At the r2SCAN level, copper [Fm-3m, #225] (under a constant hydrostatic pressure of 8 GPa, in tension along [100], other stresses relaxed, stress and strain counted from the hydrostatic state) (remark: past the first instability in r2SCAN) shows a shortest Cu-Cu distance (among the unstrained crystal's neighbours, at the highest stress) of 2.32 Å and a longest Cu-Cu distance (among the unstrained crystal's neighbours, at the highest stress) of 2.96 Å.
According to rev-vdW-DF2, Cu3N [Pm-3m] has a shortest Cu-Cu distance of 2.694 Å and a shortest Cu-N distance of 1.905 Å.